When NeRuAs2 in P-3m1 (no spin) is calculated with r2SCAN+rVV10, the volume is 19.0 Å³/atom.

When NiAl2O5 in Pnnm, no. 58 is calculated with r2SCAN+U, the volume is 11.7 Å³/atom.